Within HSE, Cd2Si2As3N [C2] (remark: doubtful: it includes the strain energy of another functional's geometry) is found to have a formation energy of -0.2 eV/atom.

MgCu2Sn2 [C2/m] was studied in r²SCAN, where its formation energy equals 0.0 eV/atom.

Within r²SCAN, Nb2O2IBr3 [P1] (remark: doubtful: it includes the strain energy of another functional's geometry) is found to have a formation energy of -1.8 eV/atom.

InSbSe3 [Cmc2_1] was studied in r2SCAN+D3(BJ)-ATM, where its formation energy equals -0.5 eV/atom.

Ag2LaYSe4 [P2/m] was studied in GGA-PBEsol, where its formation energy equals -1.2 eV/atom.

Within HSE, Sc2Zr2FeRuCo2 [I4mm] is found to have a formation energy of -0.2 eV/atom.

Within GGA-PBEsol, Co2SiGe3 [Pn-3m] is found to have a formation energy of -0.3 eV/atom.

Within r²SCAN, IrPdHf2 [Fm-3m] is found to have a formation energy of -0.8 eV/atom.

InAl3N3Sb [Pm] was studied in r²SCAN, where its formation energy equals -0.6 eV/atom.

Bi3SbTe4Br4 [Cm] was studied in MACE-MPA-0+D3(BJ) (machine-learned potential), where its formation energy equals -0.6 eV/atom.

Within HSE, Ga2GeSe [I-42d] is found to have a formation energy of -0.3 eV/atom.

Within rev-vdW-DF2, ScNbGa [P4/nmm] (remark: doubtful: the cell isn't fully relaxed) is found to have a formation energy of -0.4 eV/atom.